Simulation summary

At the r²SCAN level, Al₃Nb (space group I4/mmm, no. 139) (D022, uniaxial [001] tension under a fixed hydrostatic tension of 2 GPa, all other stress components relaxed, stress and strain taken as increments from the hydrostatic state) (remark: past the first instability in r2SCAN) shows a Nb-Al bond length (most elongated bond of this type) under a tensile strain of 17.5% of 3.168 angstrom, a Nb-Al bond length (most elongated bond of this type) under a tensile strain of 20% of 3.210 angstrom, a Nb-Al bond length (most elongated bond of this type) under a tensile strain of 22.5% of 3.252 angstrom, a Nb-Al bond length (most elongated bond of this type) under a tensile strain of 25% of 3.295 angstrom, a Nb-Al bond length (most elongated bond of this type) under a tensile strain of 27.5% of 3.338 angstrom and a Nb-Al bond length (most elongated bond of this type) under a tensile strain of 30% of 3.382 angstrom.